Calculated properties

| crystal | space group | case | functional | remark | γ_surf [J m-2] | expt. |
|---|---|---|---|---|---|---|
| NiCuAl3 intermetallic | P-3m1 | (11-20)-oriented surface, 8.1 Å thin film | SevenNet-l3i5 (machine-learned potential) | - | 1.30 | - |
| titanium platinum germanide TiPtGe2 | Pmn2_1 | (100)-oriented surface, 3.7 Å thin film | PBEsol | - | 1.43 | - |
| ordered Hf0.5Zr0.5C | P4/mmm | (110)-oriented surface, 4.6 Å thin film | PBEsol | - | 1.97 | - |
| half-Heusler TaFeSb | F-43m | (110)-oriented surface, 10.4 Å thin film | LAK | doubtful: it includes the strain energy of another functional's geometry | 2.02 | - |
| MnCo intermetallic | P-6m2 | (11-20)-oriented surface, 7.3 Å thin film | PET-OMat-S (machine-learned potential) | - | 2.77 | - |
| epsilon-Ti2N | P42/mnm | (001) surface, 7.5 Å film | PBEsol | - | 3.03 | - |
| cubic CsO4Cl | F-43m | (001) surface, 8.1 Å film | LDA | doubtful: it includes the strain energy of another functional's geometry | 0.11 | - |
| CsCl-type CoTi | - | (110)-oriented surface, 8.4 Å thin film | PET-OMat-S (machine-learned potential) | - | 1.70 | - |
| iridium nickel silicide IrNiSi2 | Pmn2_1 | (100)-oriented surface, 7.0 Å thin film | LDA | doubtful: it includes the strain energy of another functional's geometry | 2.51 | - |
| CoCu | C2/m | (100) surface, 4.1 Å film | MEAM (force field) | - | 1.39 | - |
| ordered FeGe0.5Si0.5 | P2_1 | (001)-oriented surface, 4.5 Å thin film | PBEsol | - | 2.08 | - |
| RhTe2 (rhodium ditelluride) | Pnnm | (100)-oriented surface, 5.4 Å thin film | revPBE | doubtful: it includes the strain energy of another functional's geometry | 0.77 | - |
| rock-salt aluminum nitride | - | (001)-oriented surface, 18.2 Å thin film | PBE | doubtful: it includes the strain energy of another functional's geometry | 1.23 | - |
| hafnium tantalum silicide HfTaSi | Amm2 | (010)-oriented surface, 5.3 Å thin film | PBEsol | doubtful: it includes the strain energy of another functional's geometry | 2.35 | - |
| theta-alumina | - | (001)-oriented surface, 16.5 Å thin film | MACE-MPA-0 (machine-learned potential) | - | 1.35 | Al2O3 (phase not stated): mean surface energy = 0.905 J/m² (face) |
| ordered Hg0.8Zn0.2Te | R3m | (11-20)-oriented surface, 4.5 Å thin film | LDA | doubtful: it includes the strain energy of another functional's geometry | 0.22 | - |
| niobium molybdenum chromium nitride NbMoCr2N2 | P4mm | (110)-oriented surface, 4.2 Å thin film | PBE | doubtful | 1.84 | - |
| cobalt nickel silicide CoNiSi4 | Pmmn | (100)-oriented surface, 7.6 Å thin film | r²SCAN | doubtful: it includes the strain energy of another functional's geometry | 1.75 | - |
| strontium nickel arsenide SrNi2As2 | I4/mmm | (101)-oriented surface, 3.8 Å thin film | PET-OMat-S (machine-learned potential) | - | 0.60 | - |
| YZnAsO | P4/nmm | (100)-oriented surface, 4.0 Å thin film | PBE | - | 0.67 | - |
| orthorhombic PdSn | - | (001)-oriented surface, 12.6 Å thin film | rev-vdW-DF2 | - | 1.09 | - |
| ordered NaCl0.6Br0.4 | C2/m | (001)-oriented surface, 12.8 Å thin film | PBE+D3 | doubtful: it includes the strain energy of another functional's geometry | 0.37 | - |
| cubic zirconium carbide | - | (001)-oriented surface, 18.8 Å thin film | PET-OMat-S (machine-learned potential) | - | 1.56 | ZrC (Fm-3m): mean surface energy = 0.9 J/m² |
| Cu (copper) | - | (111)-oriented surface, 4.1 Å thin film | EAM (force field) | - | 1.18 | Cu (Fm-3m): mean surface energy = 1.67 J/m² (solid-vapour, used for boundary data at 1065 C) |
| Ga3PAsSb | P3m1 | (11-20)-oriented surface, 6.2 Å thin film | WC | doubtful: it includes the strain energy of another functional's geometry | 0.64 | - |
| ordered Sn0.5Si0.5O2 | Cmmm | (010)-oriented surface, 12.9 Å thin film | PBE+D3(BJ) | doubtful: it includes the strain energy of another functional's geometry | 1.42 | - |
| scandium indium aluminum nitride Sc3InAlN5 | I4mm | (110)-oriented surface, 4.5 Å thin film | PBE | doubtful: it includes the strain energy of another functional's geometry | 0.89 | - |
| ordered CdS0.2Te0.8 | R3m | (11-20)-oriented surface, 9.2 Å thin film | PET-OMat-S (machine-learned potential) | - | 0.17 | - |
| hexagonal potassium antimonide | - | (0001)-oriented surface, 21.4 Å thin film | r2SCAN+rVV10 | doubtful: it includes the strain energy of another functional's geometry | 0.25 | - |
| hcp aluminum | P6_3/mmc | (10-10)-oriented surface, 4.9 Å thin film | PBE | - | 0.75 | Al (Fm-3m): mean surface energy = 0.98 J/m² (crystal-vapor) |
| L12 Fe3Pt | - | (111)-oriented surface, 8.5 Å thin film | WC | doubtful: it includes the strain energy of another functional's geometry | 2.20 | - |
| Na2ZnGeO4 | C222_1 | (110)-oriented surface, 10.9 Å thin film | PBEsol | - | 0.45 | - |